Simulation summary

DFT-r2SCAN run on La2Pd3ZnGe4 (C222), Cu_Ge center (site 2 of 3), substitution level 1/12 finished: lattice constant a = 6.101 Å, lattice constant b = 6.131 Å, lattice constant c = 10.36 Å, mean distance from the doped site to its 4 nearest neighbours = 2.552 Å, change in volume per atom = -0.675 %